Simulation summary

crystal	space group	system	method	remark	result
CTa	Fm-3m	Na_i migration	r²SCAN	-	Bader charge on Na at the saddle point 0.70 e; transition-state sodium magnetic moment 0 μ_B; V_rel (saddle point) 19.5 Å3; shortest Na-C interatomic distance at the saddle point 1.95 Å; shortest Na-Ta interatomic distance at the saddle point 2.15 Å
bare hexagonal La2O3(0001)	-	ordered monolayer of C6H6O (R-OH → RO* + H*, R = phenyl, H* on a surface anion)	BEEF-vdW on rev-vdW-DF2 geometries	this kind of calculation missed its lab check; at one density or more, includes a rearrangement of the surface	grafting density giving the lowest per-molecule energy (of 2.99, 3.74 and 4.99) 3.74 molecules/nm²
amorphous InGaZnO4 surface model (OH coverage = 6.9 nm⁻²)	-	band of the C-H stretch of CH bonded to two C and O (one mode per cell) at the reacting site after the step O-AlMe(OiPr)* + H2O → O-Al(OH)(OiPr)* + CH4 (earlier: AlMe2(OiPr) monomer binds at O-H and loses Me as CH4), slab model with a cell area of 1.2 nm²	GGA-PBEsol	such values missed their lab check in r2SCAN+rVV10; one small patch, and a learned potential made the glass; the product may have lower forms	harmonic frequency 2947 cm⁻¹
fluorinated monoclinic HfO2(-111) with a surface F density of 18.3 × 10¹⁴ cm⁻²	-	C atom (bonded to 3 H and N; one of 6 alike) of intact adsorbed SiH(NMe2)3, coverage 0.76 × 10¹⁴ cm⁻²	r²SCAN+rVV10	the surface is metastable, as it has a lower form; a bond of the surface opens	shortest C–H bond length 1.09 Å; largest bonded C–H distance 1.10 Å; length of the C–N bond 1.49 Å; vertical position with respect to the top non-H surface atom prior to adsorption 2.1 Å
amorphous GaZnO_x (Ga/Zn = 1/2)	-	Zn atom (bonded to 4 O; to 5 O without the defect; 2.28 Å from the defect) at an O vacancy (charge +2; the missing O was bonded to 1 Ga and 3 Zn; nearest metals Zn at 2.1 Å, Zn at 2.3 Å, Zn at 2.5 Å, Ga at 3.1 Å and Zn at 3.3 Å)	r²SCAN	not checked against measurements; a learned potential made the glass; includes a lasting rearrangement of the glass; without the cell's charged background, about 0.2 eV higher per unit of positive charge; with the core hole its sign may differ	initial-state contribution to the Zn 1s binding energy shift from the average over Zn atoms in the defect-free film 0.10 eV; Zn 1s binding energy shift without final-state effects, relative to the same atom in the absence of the defect 0.27 eV
NH2/NH3-terminated GaN(0001) (3:1, one ligand on every top Ga) after NH2-to-Br exchange at 2.9 sites/nm²	-	in-plane supercell area: 1.05 nm2	RPBE//r²SCAN+rVV10	a rebuilt layer, which a real surface needn't reach; the polar slab has an unscreened field	change in the vacuum level from the unmodified surface, with potentials aligned deep in the slab 1.19 eV
NV	P-6m2	Na diffusion by exchange with a vacancy, V-site substitutional–vacancy pair, vacancy also on the V site	r²SCAN	not checked against measurements; a structure wasn't relaxed in its final electronic state; activation energies built on it missed their lab check	migration barrier within the (001) plane 2.49 eV; upper-bound activation energy for migration in three dimensions 2.96 eV; E_saddle,max (solute hops) − E_min (solute–vacancy pair) 0.53 eV
gas-phase formation of Sn(HCOO)(CH3)3 and CH4 from Sn(CH3)4 and HCOOH by protonolysis	-	-	transition-state theory with Eckart tunneling on r²SCAN-D4//ωB97X-D3(BJ)	the same calculation in ωB97M-V missed its lab check on rates	log10(k∞/cm³ molecule⁻¹ s⁻¹) at 100 °C -25.2; log10(k∞/cm³ molecule⁻¹ s⁻¹) at 200 °C -22.9; log10(k∞/cm³ molecule⁻¹ s⁻¹) at 300 °C -21.3; log10(k∞/cm³ molecule⁻¹ s⁻¹) at 400 °C -20.2
dissociation of adsorbed cyclo[CCHCHCHCHCH] into cyclo[CCCHCHCHCH]* and H* on Ir(100)	-	-	optB88-vdW//rev-vdW-DF2	the same calculation in rev-vdW-DF2 missed its lab check	forward barrier Ea,fwd, referenced to the adsorbed reactant 0.37 eV
hexagonal BN	-	vacancy–Si defect pair (V_B–Si_B), at the measured lattice, charge -3, spin 1/2, about C1 symmetry, nucleus: B with 4 N at 1.54 to 1.57 Å, 2.94 Å from the atom with the most spin	HSE	in a test radical the isotropic part was over 25% off the all-electron value	smallest-magnitude principal value of the ¹¹B hyperfine tensor 21.2 MHz; boron-11 HFC principal value (second largest in magnitude) 21.3 MHz; largest-magnitude principal value of the ¹¹B hyperfine tensor 30.4 MHz; core-polarization correction to the ¹¹B Fermi-contact hyperfine coupling -2.39 MHz
4H-CSi	-	Fe substituting for Si, at the h site of Si, total magnetic moment 3 μ_B for q = +1 and 4 μ_B for q = 0	HSE	the spin is unsure	offset ΔQ of the potential energy curve minima for charge states +1 and 0 0.70 amu^½ Å; maximum atomic displacement between charge states +1 and 0 0.06 Å
diffusion of the pair of substitutional Si and a vacancy on Rh sites along the Σ5 (310)[001] symmetric tilt grain boundary in CsCl-type RhAl	-	-	RPBE	not checked against measurements; a path might leave an antisite behind	migration barrier Em, [1-30] direction 4.28 eV; migration barrier along the easiest direction, referenced to bulk -1.67 eV; migration barrier in the easiest direction minus the bulk's, plus the segregation energy -4.00 eV
trigonal α-quartz SiO2 (0001), bare and siloxane-reconstructed, then loaded with HF at 7.0 per square nanometre	-	recoil ejection of H2O from the surface, 0.8502 eV recoil of H2O as a whole along the outward surface normal, no covalent bonds to the surface, O 0.60 Å below the highest atom, 1.44 nm² cell, 0 K, single trajectory	r²SCAN molecular dynamics	may be off, as the trajectory didn't conserve energy well	ΔE_pot at 17.8 fs 0.13 eV; ΔE_pot at 37.3 fs 0.33 eV; ΔE_pot at 59.8 fs 0.49 eV; ΔE_pot at 85.3 fs 0.59 eV
H2 adsorbed on O-precovered (14.8 nm⁻²) Si-terminated Mo3Si(110)	-	periodic surface cell of 1.35 square nanometres	rev-vdW-DF2	the surface itself rearranges; the layer rearranges into a lower form than its reference	net charge of the adsorbed species by Bader analysis 0.00 e; work function shift upon adsorption -0.01 eV; ω_max of the adsorbate (harmonic) 4277 cm⁻¹
a single Cr adatom on Si(111), with one F on each top Si atom	-	-	transition-state theory on rev-vdW-DF2 with r²SCAN+rVV10's prefactor	the same calculation in r2SCAN+rVV10 missed its lab check on barriers; an idealized termination	adatom hop rate per path along the easy diffusion direction at 25 °C 1.2e+10 s⁻¹; adatom hop rate per path along the easy diffusion direction at 100 °C 3.9e+10 s⁻¹; adatom hop rate per path along the easy diffusion direction at 250 °C 1.4e+11 s⁻¹
bare TiSi2 (001) substrate (C54 phase)	-	C atom (bonded to 3 H and N; C-N 1.44 Å) of intact adsorbed SiH(NMe2)3, coverage 0.64 × 10¹⁴ cm⁻²	RPBE ΔSCF on r²SCAN+rVV10 geometries	not checked against measurements; the thin slab distorts; the surface is metastable, as it has a lower form	work-function-corrected C 1s BE shift (adsorbate-free surface Φ added) relative to C coordinated to 3 H and one N in tris(dimethylamino)silane (TDMAS) vapor -1.11 eV
crystalline BAs (F-43m) containing 6.25 O_As impurities per hundred As sites (2.3×10²¹ cm⁻³)	-	non-SOC calculation, ordered array of charge-neutral dopants, local symmetry C2v, undoped lattice constants from r2SCAN	LAK on r²SCAN geometries	not checked against measurements; the valence band edge is ill-defined	calculated VBM-referenced mean energy of the in-gap impurity band (IB) for minority spin 1.46 eV; calculated lower edge of the minority-spin impurity band in the gap relative to the VBM 1.14 eV; calculated height of the minority-spin in-gap dopant band top above the VB edge 1.69 eV; occupation of the minority-spin impurity band in the band gap 0.0 %; O site-projected character of the minority-spin impurity band (IB) within the bandgap 5 %; fraction of the minority-spin in-gap impurity band localized on the nearest neighbors of O 43 %
hydroxylated α-Al2O3(0001), with 15.3 bridging OH per nm²	-	N atom (in a molecule with no bond to the surface; bonded to 3 C; one of 2 alike) of intact adsorbed 1,3-dimethylimidazol-2-ylidene, coverage 0.73 per nm²	r²SCAN on r²SCAN+rVV10 geometries	-	Bader effective charge of nitrogen in the ground state -1.35 e; Bader charge on N in the core-hole state, including the charge of the hole -1.23 e; extra electrons in the adsorbate's Bader volumes with the core hole relative to the ground state (overestimate of charge transfer) 0.08
TS1 for Sn–O bond cleavage in Sn(OH)3-OSn(OH)3 (SnO2 cluster model) by aqueous H2PO4⁻	-	3 further explicit waters, etchant at 1 mol/L, a path on which the metal first binds the new group; at this point: Sn-O forms	B3LYP-D4/C-PCM	-	imaginary frequency magnitude 45 cm⁻¹
c-SrTiO3:Ce (Pm-3m) with Ce_Sr on 6.25% of Sr sites, 1.0×10²¹ cm⁻³	-	neutral dopants arranged periodically, fixed undoped r2SCAN cell, without spin-orbit interaction	TASK on r²SCAN geometries	the same calculation in HSE06 missed its lab check; forms that distort the whole host were lower	m*e,opt of the undoped host in the RBA at matched carrier density 0.761 m₀; unscreened plasma frequency ħω_p (rigid-band model of the undoped host, same electron density) 1.38 eV
C_As defect near the interface between Al2O3 and As-terminated In0.5Ga0.5As(001)	-	3.8 Å below the upper Al2O3/As-terminated In0.5Ga0.5As(001) interface (interface 1), in the In0.5Ga0.5As	HSE	one site in one model; shallow levels aren't counted	equilibrium defect charge state across the full band gap of In0.5Ga0.5As -1 e
hydrogenated amorphous silicon carbide (SiC:H) with 42% H (modelled as Si40C44H60)	-	reaction Si-C + CH3OH → Si-OCH3 + H-C of one molecule with one Si-C bond, at one 1.88 Å bond picked as typical, with the attacked Si bonded to 3 C and 1 Si, and the leaving C to 2 H and 2 Si at angles of 101°, 113° and 116° to the bond	r²SCAN+rVV10	this method missed its lab check on reaction energies; the glass is a bond-switching model	energy of reaction from the separated gas molecule and glass, negative when energetically favored 0.32 eV
aqueous conversion of [Co(C2H5O7P2)(H2O)3] (octahedral, quintet, ligand bound by 1 alcohol O and 2 phosphoryl O, protonated at phosphoryl O ×2) to [Co(C2H5O7P2)(H2O)3] (octahedral, singlet, ligand bound by 1 alcohol O and 2 phosphoryl O, protonated at phosphoryl O ×2)	-	ligand, in any protonation state: 1-hydroxyethane-1,1-diphosphonate	ωB97M-V/SMD//B3LYP-D4 with 12 explicit outer waters and a learned potential's vibrations	not checked against measurements; unsure by about 10 kJ/mol; a ligand is largely a radical, so the oxidation state is only formal	standard-state Gibbs free energy change (25 °C) 1.0 kJ mol⁻¹
S substituting for N near the SiO2/GaN interfaces on both polar faces	-	3.9 Å into the GaN from its (0001) gallium-face interface with SiO2 (interface 1)	HISS	one site in one model; the same calculation in HSE06 missed its lab check	(+1/-1) charge transition level above the VBM of GaN 3.91 eV